Calculated properties

- Fr2InBr5 (I4mm, no. 107): DFT-HSE06 calculated band gap 3.68 eV
- V3Ir4Zn (P4/mmm, no. 123): DFT-r2SCAN calculated band gap 0.00 eV
- Fe3Co3Ge2 (Pmmm, no. 47): DFT-r2SCAN calculated band gap 0.00 eV
- Na6NiO4 (Cc, no. 9): r2SCAN+U calculated band gap 1.55 eV